DFT results

RPBE at r2SCAN's lattice run on CuAu-I ordered InGaAs2, Si_In–Be_Ga complex, ordered alloy with In and Ga on alternating (001) layers, whereas the actual alloy is largely random, charge 0, local symmetry C1 finished: mean distance from Be to 3 As neighbours (for the defect's Be, 64-site cell, one k-point) = 2.294 Å, mean distance from Si to 4 As neighbours (for the defect's Si, 64-site cell, one k-point) = 2.423 Å